Simulation summary

Crystal & System & Method & Remark & Momentum-transport cross section for collisions at 100 eV [Å²] & Momentum-transport cross section for collisions at 300 eV [Å²] & Momentum-transport cross section for collisions at 1000 eV [Å²] & Momentum-transport cross section for collisions at 3000 eV [Å²] \\
\hline
rubidium–yttrium neutral-atom pair in isolation & lowest-energy state found, classical scattering from the repulsive branch, as a function of c.m. collision energy & scalar-relativistic LDA & not checked against measurements & 5.14 & 3.08 & 1.58 & 0.828 \\